Computed values

Within r²SCAN+SOC, a substitutional O impurity at the N site (next to 3 Nb and 3 Ta) in HfN6Nb4Ta (space group #187) (1 out of 24) is found to have a density of states within about 0.4 eV of the Fermi energy of 0.192 states/eV per atom.
The (110) facet of AgCl6Rb2Rh (space group #225) (7.0 Å thick film) was studied in r²SCAN, where its surface energy per unit area equals 0.3 J m-2.
Within r²SCAN+rVV10, Co2NbSb2Sc (space group #31) is found to have an average electron effective mass of 1.42 m₀.
Within r²SCAN, the (11-20) facet of BeCdHgS3 (space group #156) (3.9 Å thick film) is found to have a theoretical energy band gap of 2.6 eV.
The (100) facet of FeLaSn3 (space group #107) (7.0 Å thick film) was studied in GGA-PBEsol, where its density of states within about 0.2 eV of the Fermi energy equals 0.897 states/eV per atom, its spin polarization ratio near the Fermi energy equals -59.84 % and its maximum site-projected spin moment equals 2.301 μ_B.
The (100) facet of Ni4Pt7 (space group #2) (9.1 Å thick film) was studied in r²SCAN, where its net magnetic moment μ equals 0.6 μB/atom.
The (10-10) surface of Mg2SeTe (space group R-3m) (10.4 Å film) was studied in sX-LDA, where its ionisation energy equals 4.8 eV.
Within HSE, the (110) facet of AlGaNP (space group #26) (12.1 Å thick film) is found to have a surface energy per unit area of 0.7 J m-2.
Within HSE, the (100) surface of CaCu2GeS4 (space group I-42m) (8.7 Å film) is found to have an average nearest-neighbor distance ⟨d_NN⟩ of 2.291 angstrom, a separation of the film's two opposite outermost atomic planes of 8.485 angstrom and a smallest interatomic separation of 2.205 angstrom.
Within MS0, Pt substituting for Pd in PdAu3Ag5Sn3 (space group P3m1) (1 in 4) is found to have a density of states within about 0.4 eV of the Fermi energy of 0.333 states/eV per atom.
Within MGGAC, Na substituting for Ca in CaGe2O5 (space group Pbam) (1 in 4) is found to have a total magnetic moment per cell of 0.998 μ_B and a maximum site-projected spin moment of 0.277 μ_B.
Within r²SCAN, the (010) facet of CaO4Y (space group #8) (5.6 Å thick film) is found to have an average nearest-neighbor distance ⟨d_NN⟩ of 1.899 angstrom, a separation of the film's two opposite outermost atomic planes of 5.511 angstrom and a smallest interatomic separation of 1.328 angstrom.
Within rev-vdW-DF2, Br2HfS2 (space group #12) is found to have an average electron effective mass of 1.23 m₀.
A substitutional Ge impurity at the Si site (next to 3 Ni and 6 Ti) in NiSiTi (space group #189) (1 out of 9) was studied in r²SCAN, where its substitution energy equals 0.4 eV.
Within vdW-DF3-opt1, C4Nb2TaTi (space group #123) is found to have an E_f of -0.8 eV atom⁻¹.
A neutral vacancy on the Si sublattice (site 11 of 11) in ordered Ge0.5Si5.5C (space group #8) (28-atom host supercell) was studied in HISS, where its density of states within about 0.4 eV of the Fermi energy equals 0.072 states/eV per atom.
A neutral vacancy on the vanadium sublattice in AgF6V (space group #132) (32 atoms per supercell, pure elements as reference) was studied in r²SCAN, where its energy of formation equals 17.1 eV.
AlPd2Pt (space group #123) was studied in MACE-MPA-0 (machine-learned potential), where its θ_D from elastic constants equals 314.7 K.
Within PBEsol+DMFT, Co3FeMg2 (space group #166) is found to have a max. long-lived d moment (PM state) of 2.025 μ_B and a maximum instantaneous local moment of a d shell of 2.420 μ_B.
ordered Cr3Sn0.75Si0.25 (space group #202) was studied in MACE-MPA-0 (machine-learned potential), where its mean atomic volume equals 13 Å3/atom.
A neutral vacancy on the Pd sublattice in AuGa2PdSr (space group #67) (30 atoms per supercell, pure elements as reference) was studied in HSE (remark: doubtful: it includes the strain energy of another functional's geometry), where its energy of formation equals 1.6 eV.
Ge2HfTi2 (space group #127) was studied in optPBE-vdW (remark: doubtful: it includes the strain energy of another functional's geometry), where its E_f equals -0.6 eV atom⁻¹.
As substituting for Se (site 3 of 3) in In4Se3S (space group P63mc) (1 in 18) was studied in PET-OMat-S+D3(BJ) (machine-learned potential), where its substitution energy equals 1.5 eV.
Within GGA-PBEsol, Br6Cs2TiTl (space group #139) is found to have a maximum site-projected spin moment of 0.866 μ_B.